With r²SCAN, we obtain for rhombohedral RhCsSeS in R3m a mean atomic volume of 24.0 Å3/atom.